First-principles data

We ran rev-vdW-DF2 on the reaction O2* → 2 O* on Ir(111) precovered with 1.9 (MeCp) per nm² (1.61 nm² of surface per periodic cell) (remark: this method missed its lab check on clean surfaces' barriers; any barrier to entering the layer is left out) and found that its apparent activation barrier, referenced to the gas-phase reactant is -1.67 eV.

We ran r2SCAN+rVV10//rev-vdW-DF2 on the SiH3OH* fragmentation step giving SiH3* + OH* on an Ru(0001) slab (remark: the same calculation in rev-vdW-DF2 missed its lab check; it probably has a faster way to split; only an estimate, as no saddle converged; a reactant or product has no intact minimum) and found that its apparent activation barrier, referenced to the gas-phase reactant is -2.17 eV.

We ran rev-vdW-DF2 on the reaction SiClI3* → SiClI2* + I* on Si-terminated tetragonal MoSi2(112) (remark: this method missed its lab check; the saddle is mainly another motion than the bond's breaking; further bonds break past the saddle) and found that its apparent activation barrier, referenced to the gas-phase reactant is -1.89 eV.

When the reaction BH3* → BH2* + H* on Mo(110) precovered with 6.2 Br per nm² (1.12 nm² cell) is calculated with RPBE//rev-vdW-DF2 (remark: any barrier to entering the layer is left out), the apparent activation barrier, referenced to the gas-phase reactant is -1.49 eV.

We ran RPBE//rev-vdW-DF2 on the dissociation of adsorbed Si3H8 to adsorbed SiH3SiH2 and SiH3 on Si-terminated TiSi(210) (lattice constants b < c < a) (remark: it probably has a faster way to split) and found that its apparent activation barrier, referenced to the gas-phase reactant is -0.61 eV.

We ran RPBE//rev-vdW-DF2 on the reaction C2H2* → 2 CH* on Rh(111) precovered with 23.8 B per nm² (1.01 nm² cell) (remark: the layer has a lower arrangement that the search missed; the surface itself rearranges; counts from the reactant's rearranged layer; the top may be too high, as its layer is in a higher form than the reactant's) and found that its apparent activation barrier, referenced to the gas-phase reactant is -1.54 eV.

When splitting of AlH(CH3)2* into AlH(CH3)* + CH3* on the mixed aluminum/iridium-terminated IrAl(110) surface is calculated with optB88-vdW//rev-vdW-DF2 (remark: the same calculation in rev-vdW-DF2 missed its lab check; it probably has a faster way to split), the apparent activation barrier, referenced to the gas-phase reactant is -2.36 eV.

We ran optB88-vdW//rev-vdW-DF2 on *SiH3Br → *SiH2Br + *H on C54-TiSi2(111) (Si-terminated) (remark: the same calculation in rev-vdW-DF2 missed its lab check; the saddle is mainly another motion than the bond's breaking) and found that its apparent activation barrier, referenced to the gas-phase reactant is -0.17 eV.

When the reaction Ni(tmeda)Cl2* → Ni(CH3N(CH3)CH2CHN(CH3)CH3)Cl2* + H* on Al/Ni-terminated NiAl(110) precovered with 12.2 Al per nm² (1.64 nm² cell, tmeda: tetramethylethylenediamine) is calculated with r2SCAN+rVV10//rev-vdW-DF2 (remark: the same calculation in rev-vdW-DF2 missed its lab check on clean surfaces' barriers; the surface itself rearranges; only an estimate, as no saddle converged; may be bound too weakly, as this method favours another spin), the apparent activation barrier, referenced to the gas-phase reactant is -0.47 eV.

We ran RPBE//rev-vdW-DF2 on the reaction Zn(C2H5)(hfac)* → Zn(hfac)* + C2H5* on Cu(111) (hfac: hexafluoroacetylacetonate) (remark: the top lies below the separated reactants or products) and found that its apparent activation barrier, referenced to the gas-phase reactant is 0.40 eV.

When surface decomposition of SiCl3N(CH3)2* to SiCl2N(CH3)2* + Cl* on the Si termination of tetragonal-phase WSi2(112) is calculated with RPBE//rev-vdW-DF2, the apparent activation barrier, referenced to the gas-phase reactant is 1.17 eV.